With HSE06, we obtain for ordered Mg0.5Zn0.5Te (space group I-42d) (biaxial ε∥ = -0.5%, (110) plane) a calculated band gap of 2.71 eV.